Computed values

compound; symmetry; case; functional; remark; result
Pd3Au3Al2; R-3m, rhombohedral; -; PBE; -; DOS within ~0.2 eV of E_F 0.355 states/eV per atom
Fe3Sn; Fm-3m, cubic; -; PBEsol; -; "DOS within ~0.2 eV of E_F 0.853 states/eV per atom; average Fermi velocity 3.320 10⁵ m/s; spin polarization near E_F -34.08 %; shear modulus (VRH average) 48.69 GPa; aggregate Young's modulus Y (VRH) 133.3 GPa; C11 185.2 GPa"
MgReSbBi; I4/mmm, tetragonal; on the lattice of LiReSbBi; PBEsol; doubtful; DOS within ~0.2 eV of E_F 0.789 states/eV per atom
Hf4TaC5; R-3m, rhombohedral; +2% biaxial strain in the (10-10) plane; PBEsol; -; "DOS within ~0.2 eV of E_F 0.214 states/eV per atom; ΔE vs. the undeformed cell 17.25 meV/atom; average in-plane stress (tensile positive) 11.27 GPa"